Calculated properties

Task: estimate the GGA-PBEsol result for C3Si2 (#160) ((0001) in-plane biaxial strain of +1%).
Answer: volume 9.9 Å^3/atom

Q: What does r2SCAN meta-GGA give for ordered Sn0.5Si0.5O2 (#65)?
A: The volume is 9.9 Å^3/atom.

Task: estimate the GGA-PBEsol result for Zr5C2N3 (#139).
Answer: volume 12.2 Å^3/atom

Task: estimate the GGA-PBEsol result for YMnSi (#129).
Answer: volume 17.7 Å^3/atom

Task: estimate the GGA-PBEsol result for ordered Ge0.9Si0.1 (#160).
Answer: volume 22.5 Å^3/atom

Q: What does GGA-PBEsol give for Be2Mn (P63/mmc)?
A: The volume is 8.3 Å^3/atom.

Task: estimate the GGA-PBE result for TaNb5P6 (#44) ((010) in-plane biaxial strain of +2.4%).
Answer: volume 16.4 Å^3/atom

Task: estimate the PET-MAD-S 1.6 (machine-learned potential) result for SrPbHfTiO6 (#25).
Answer: volume 13.3 Å^3/atom